{"compound": "gaseous Cu(NH2)(acac)", "system": "name: (acetylacetonato)(amido)copper", "method": "ωB97M-V//ωB97X-D3(BJ)", "remark": "not checked against measurements; the double hybrid and the other functionals disagree", "electron affinity at the fixed neutral geometry [eV]": 0.79, "adiabatic EA [eV]": 1.53, "anion vertical detachment energy [eV]": 2.49}